Calculated properties

AlP/In$_{x}$Al$_{1-x}$P (x = 0.25) interface, pseudomorphic on AlP(001) by HSE06 with spin–orbit coupling => ΔE$_{c}$ (In$_{0.25}$Al$_{0.75}$P relative to AlP) 0.0852 eV, ΔE$_{v}$ (AlP relative to In$_{0.25}$Al$_{0.75}$P) -0.270 eV, calculated energy gap of AlP 2.25 eV, calculated energy gap of In$_{0.25}$Al$_{0.75}$P 2.06 eV
tetragonal Sn(100)/high-temperature BaSiO$_{3}$(001) Schottky contact by r2SCAN+rVV10 with HSE06 band edges (remark: this method failed a lab check: a barrier's change between two metals on one substrate) => Schottky barrier to the conduction band 2.09 eV, Schottky barrier to the valence band 4.37 eV
cubic ZrN(100)/cubic NaF(100) Schottky contact by r2SCAN+rVV10 with HSE06 band edges (remark: this method failed a lab check: a barrier's change between two metals on one substrate) => Schottky barrier to the conduction band 0.543 eV, Schottky barrier to the valence band 8.29 eV
chalcopyrite AgGaTe$_{2}$(101) on a cubic CdTe(110) substrate by r2SCAN+rVV10 with HSE06 band edges => ΔE$_{v}$ (AgGaTe$_{2}$ relative to CdTe) 0.259 eV, ΔE$_{c}$ (AgGaTe$_{2}$ relative to CdTe) 0.0263 eV